Simulation summary

We ran RPA@PBEsol//r²SCAN+rVV10 on the reaction O(surface) + H2S(g) → S(surface) + H2O(g) on initially bare tetragonal SrTiO3(001), SrO-ended, after replacing 7.4 O per nm² by S (simulation cell with a 1.21 nm² cross-section parallel to the surface) (remark: not checked against measurements; a rebuilt layer, which a real surface needn't reach) and found that its average reaction energy from zero to this coverage is -0.27 eV. When the reaction H(g) → H(surface) on initially clean Nb(110) after adsorption of 6.5 H atoms per nm² (simulation cell with a 0.92 nm² cross-section parallel to the surface) is calculated with r²SCAN+rVV10 (remark: this method missed its lab check), the average reaction energy from zero to this coverage is -3.44 eV. We ran r²SCAN+rVV10 on the reaction H(surface) + HCl(g) → Cl(surface) + H2(g) on diamond(100)-(2×1), with one H on each dimer atom, after replacing 4.0 H per nm² by Cl (1.01 nm² cell) (remark: this method missed its lab check on metals) and found that its average reaction energy from zero to this coverage is 0.61 eV and its interval-averaged reaction energy (coverage from 1.0/nm² to the current coverage) is 0.62 eV. We ran r²SCAN+rVV10 on the reaction N(surface) + 3 HF(g) → 3 F(surface) + NH3(g) on GaN(0001) slab with F at three per four uppermost Ga atoms, after 1.9 N per nm² were each swapped for 3 F (simulation cell with a 1.05 nm² cross-section parallel to the surface) (remark: not checked against measurements; the polar slab has an unscreened field) and found that its average reaction energy from zero to this coverage is -3.03 eV and its interval-averaged reaction energy (coverage from 1.0/nm² to the current coverage) is -2.71 eV. When the reaction HF(g) → F(surface) + 1/2 H2(g) on initially bare ZrN(100), after adsorbing 28.6 F per nm² (0.84 nm² cell) is calculated with rev-vdW-DF2//r²SCAN+rVV10 (remark: not checked against measurements; a rebuilt layer, which a real surface needn't reach; its electronic state is in doubt; the slab may be too thin), the average reaction energy from zero to this coverage is -1.33 eV. When the reaction 1/2 O2(g) → O(surface) on InP(110) surface carrying 24.5 adsorbed oxygen atoms per nm², with no adsorbates beforehand (simulation cell with a 1.47 nm² cross-section parallel to the surface) is calculated with RPBE//r²SCAN+rVV10 (remark: r2SCAN+rVV10 missed its lab check on metals; a rebuilt layer, which a real surface needn't reach), the average reaction energy from zero to this coverage is -2.48 eV and the interval-averaged reaction energy (coverage from 16.3/nm² to the current coverage) is -2.34 eV. We ran RPBE//r²SCAN+rVV10 on the reaction 1/2 Br2(g) → Br(surface) on CoSi₂(111) with an Si-Co-Si surface trilayer, originally bare, with an adsorbed Br density of 16.4 atoms nm⁻² (simulation cell with a 1.10 nm² cross-section parallel to the surface) (remark: not checked against measurements; a rebuilt layer, which a real surface needn't reach; r2SCAN+rVV10's magnetism here may be an artefact) and found that its average reaction energy from zero to this coverage is -0.71 eV and its interval-averaged reaction energy (coverage from 12.8/nm² to the current coverage) is 0.05 eV. When the reaction 1/2 H2(g) → H(surface) on reconstructed clean β-Si₃N₄(0001) surface after adsorption of 2.7 H/nm² (simulation cell with a 1.50 nm² cross-section parallel to the surface) is calculated with HSE06//r²SCAN+rVV10 (remark: not checked against measurements; its edge-sharing tetrahedra may be unusually reactive), the average reaction energy from zero to this coverage is -1.45 eV.